Calculations on an O atom (bonded to 1 In and 2 Ga; 3.52 Å from the defect) at an O vacancy holding two H (charge 0; as two H on metals; the missing O was bonded to 2 Ga and 1 Zn; nearest metals Ga at 1.7 Å, Ga at 1.9 Å, Zn at 3.4 Å, In at 3.9 Å and Ga at 4.1 Å) in low-density a-InGaZnO₄ model with ρ = 5.24 g·cm⁻³ with r²SCAN (remark: such values missed their lab check; a learned potential made the glass) yield a ¹⁷O C_Q of 5.75 MHz and a η_Q of 0.31.